DFT results

r2SCAN+rVV10 gives RbLiPuCl5 (C2/c) an electron m* at 2° relative to the c axis of 9.7 m_0.
r2SCAN+rVV10 predicts that SrTlPS₄ (#62) has a me* along c of 0.37 m_0, an effective electron mass in the a direction of 0.38 m_0 and a b-axis electron effective mass of 0.57 m_0.
r2SCAN+rVV10 gives GeCl₄ (germanium tetrachloride) (#14) a me* along [101] of 1.1 m_0, a b-axis electron effective mass of 1.7 m_0 and a me* along [101̄] of 1.7 m_0.
DFT (r2SCAN) gives Rb₂O₂F₂ (#14) a me* along c of 7.6 m_0 and a b-axis electron effective mass of 26 m_0.
r2SCAN+U predicts that KBaMoF6 (P-31c) has a me* (∥ ab) of 0.69 m_0 and a me* along c of 0.59 m_0.
DFT (r2SCAN) gives MgBi₂S₄ (#12) a b-axis electron effective mass of 0.21 m_0, an electron m* at 2° relative to the c axis of 0.52 m_0 and a conduction-band effective mass 2° off the bc-plane normal of 1.2 m_0.
r2SCAN+rVV10 predicts that PaMn₂Tl₃Se₆ (#12) has an electron effective mass at 7° from c* of 4.7 m_0, a b-axis electron effective mass of 13 m_0 and an effective mass mn* for electrons 7° away from the a axis of 15 m_0.
r2SCAN+rVV10 predicts that RbNaPuBr6 (P-31c) has a me* (∥ ab) of 26 m_0.